First-principles data

DFT (r2SCAN) run on Ga (Pm-3n) (remark: doubtful: differences from other cells or methods may come from unequal k-meshes, smearings or other settings) finished: density of electronic states g(E) within roughly 0.2 eV on either side of the Fermi level = 0.364 states/eV per atom